Computed values

| Crystal | System | Method | Remark | Shortest bond from adsorbate C to surface Ni [Å] |
|---|---|---|---|---|
| RuCp2 adsorbed on bare NiO(100) | coverage 0.73 per nm², intact | r2SCAN+rVV10 | no Hubbard U | 2.66 |
| CF2 adsorbed on bare Ni(100) | coverage 1.04 per nm², intact | vdW-DF2 | at best metastable, as a reacted form is lower in r2SCAN+rVV10 | 1.94 |